C12H12Cl4N2O2Pu (space group P-1)
functional: r2SCAN+rVV10
elastic stiffness C11: 38.3 GPa
elastic stiffness C12: 15.3 GPa
elastic stiffness C13: 16.0 GPa
elastic stiffness C22: 26.5 GPa
elastic stiffness C23: 17.1 GPa
elastic stiffness C33: 24.6 GPa

L21 YPd2In
functional: r²SCAN
mean net atomic charge of Y from Bader analysis: 1.74 e
mean net atomic charge of Pd from Bader analysis: -0.98 e
mean net atomic charge of In from Bader analysis: 0.22 e

Pd8 Sb1 Te2 (space group C2/m)
functional: r²SCAN
enthalpy of formation: -0.32 eV per atom

Au3 Ga4 Pt1 Sr2 (space group P-4m2)
functional: r²SCAN
avg. Bader vol. (Sr): 18.6 Å3
avg. Bader vol. (Pt): 25.3 Å3
avg. Bader vol. (Au): 27.1 Å3
avg. Bader vol. (Ga): 16.5 Å3

Mn5 Si3 (space group I4/mcm)
functional: r²SCAN
mean net atomic charge of Mn from Bader analysis: 0.39 e
mean net atomic charge of Si from Bader analysis: -0.65 e

Cl1 I1 O1 (space group P2_1/c)
functional: r2SCAN+rVV10
energy offset between the first and second valence bands: 0.00 eV

Y3Ir2Ga7 (space group Cmmm)
functional: r²SCAN
Ga 4p orbital occupancy per atom: 2.1
occupied Ga 4p band centre relative to E_F: -3.10 eV

ScCrB4 (space group Pbam)
functional: r²SCAN
magnitude of C_Q(Cr): 6.54 MHz
highest Cr NQR frequency: 3.50 MHz

Na2P2S6 (space group P21/m)
functional: r²SCAN
r2SCAN band gap without spin-orbit coupling: 2.39 eV

Y4Ni10Ga21 (space group C2/m)
functional: r²SCAN
Y 4d orbital occupancy per atom: 2.4
occupied Y 4d band centre relative to E_F: -2.94 eV
Ni 3d orbital occupancy per atom: 8.9
occupied Ni 3d band centre relative to E_F: -2.16 eV
Ga 4s orbital occupancy per atom: 1.1
occupied Ga 4s band centre relative to E_F: -6.75 eV

Au1 In2 Mg1 (space group Cmcm)
functional: r²SCAN
zz component of the Mg electric-field-gradient tensor in its principal axis system: -1.72 ×10²¹ V/m²
Mg quadrupolar asymmetry parameter η_Q: 0.94
magnitude of C_Q(Mg): 8.29 MHz
highest Mg NQR frequency: 2.21 MHz
zz component of the In electric-field-gradient tensor in its principal axis system: -2.37 ×10²¹ V/m²
In quadrupolar asymmetry parameter η_Q: 0.12

In1 Mg5 Zn2 (space group I4/mcm)
functional: r²SCAN
mean net atomic charge of Mg from Bader analysis: 1.41 e
mean net atomic charge of Zn from Bader analysis: -2.12 e
mean net atomic charge of In from Bader analysis: -2.84 e

Rb3Pu2HfS6 (space group C2/m)
functional: r2SCAN+rVV10
shortest Hf–S distance: 2.60 Å
shortest Pu–S distance: 2.82 Å
shortest Rb–S distance: 3.24 Å

K3GdAt6 (space group C2)
functional: r2SCAN+rVV10
At 6p orbital occupancy per atom: 5.5
band center ε_6p − E_VBM of occupied At states: -0.99 eV

Co5 Lu1 P3 (space group Pnma)
functional: r²SCAN
Lu 5d partial density of states at the Fermi level per eV per Lu atom: 0.22
Lu 4f partial density of states at the Fermi level per eV per Lu atom: 0.003
Co 3d partial density of states at the Fermi level per eV per Co atom: 0.41
P 3p partial density of states at the Fermi level per eV per P atom: 0.097

Ga4 Ir1 La2 Zn3 (space group P-4m2)
functional: r²SCAN
reflectivity for light of wavelength 450 nm: 53 %
reflectivity for light of wavelength 550 nm: 55 %
reflectivity for light of wavelength 633 nm: 60 %
reflectivity for light of wavelength 650 nm: 60 %

Ba1 Cd2 Cs2 S4 (space group C2/m)
functional: r2SCAN+rVV10
zz component of the Cs electric-field-gradient tensor in its principal axis system: -1.04 ×10²¹ V/m²
Cs quadrupolar asymmetry parameter η_Q: 0.92
magnitude of C_Q(Cs): 0.087 MHz
highest Cs NQR frequency: 0.017 MHz
zz component of the Ba electric-field-gradient tensor in its principal axis system: 13.0 ×10²¹ V/m²
Ba quadrupolar asymmetry parameter η_Q: 0.09

Ir2 Pd1 Ti3 (space group P4/mmm)
functional: r²SCAN
remark: metallic, and in good metals electrons carry most of the heat
Pugh's ratio B/G: 2.68
longitudinal wave velocity: 5.15 km/s
transverse acoustic velocity: 2.57 km/s
average speed of sound: 2.89 km/s
θ_Debye: 347 K
theoretical minimum κ_L: 0.94 W/(m·K)

Ba1 Bi2 Pt1 (space group Cmcm)
functional: r2SCAN+rVV10
mean net atomic charge of Ba from Bader analysis: 1.30 e
mean net atomic charge of Pt from Bader analysis: -1.03 e
mean net atomic charge of Bi from Bader analysis: -0.13 e

Pd1 Rh3 Y4 (space group P4/mmm)
functional: r²SCAN
enthalpy of formation: -0.88 eV per atom

F4 Pd1 Rb1 (space group C2/c)
functional: r²SCAN
hole effective mass along [010]: 1.4 mₑ
hole effective mass along [001]: 2.3 mₑ
hole effective mass along a*: 39 mₑ

Ca1 Cu1 Sb1 (space group P6_3/mmc)
functional: r²SCAN
avg. Bader vol. (Ca): 14.5 Å3
avg. Bader vol. (Cu): 19.3 Å3
avg. Bader vol. (Sb): 36.3 Å3

Nb4 Ta2 Ti5 (space group C2/m)
functional: r²SCAN
avg. Bader vol. (Ti): 13.7 Å3
avg. Bader vol. (Ta): 20.9 Å3
avg. Bader vol. (Nb): 21.2 Å3

Cl15 Os1 Zr6 (space group Im-3m)
functional: r2SCAN+rVV10
total spin magnetic moment with spin-orbit coupling: 0.63 μB per formula unit